Simulation summary

[r2SCAN+rVV10] hydroxylated α-quartz SiO2(0001) (9.7 geminal silanols per nm²) with 3.5 OH per nm² exchanged for F, 1.44 nm² cell: highest occupied level of the slab (relative to vacuum) = -8.38 eV, lowest unoccupied level of the slab (relative to vacuum) = -2.06 eV
[HSE06//r2SCAN+rVV10] HCl-dosed-and-adsorbed Si(100)(2×1)-H (one H atop each dimer atom, 3.4 HCl taken up per nm²), 1.18 nm² cell (remark: a rebuilt layer, which a real surface needn't reach; r2SCAN+rVV10 missed its lab check on level shifts): highest occupied level of the slab (relative to vacuum) = -6.03 eV, lowest unoccupied level of the slab (relative to vacuum) = -3.99 eV
[r2SCAN+rVV10] NH2/NH-terminated a-Si3N4 (4.3 NH2 nm⁻², 4.3 NH nm⁻²), etch step (*N)2(*NH)Si(NH2) + HF(g) → (*N)2(*NH)SiF + NH3(g) (HF replacing NH2, with a neighbouring group of the surface as the proton's relay), at the Si that starts bonded to N at 1.71, N at 1.71, N at 1.81 and N at 1.85 Å, whose 1.71 Å bond breaks, 1.16 nm² cell (remark: one patch of a glass that a learned potential made; one site of one small amorphous model; the surface is metastable, as it has a lower form): highest occupied level of the slab (before the step, relative to vacuum) = -4.52 eV, lowest unoccupied level of the slab (before the step, relative to vacuum) = -0.78 eV